DFT-LDA predicts that a Sn-for-Hf substitution in HfN (hafnium(III) nitride) (Fm-3m, cubic) (1 in 16) has an a of 4.470 Å, a ⟨d⟩ from the doped site to its 6 NNs of 2.266 Å and a relative change in mean atomic volume of 1.572 %.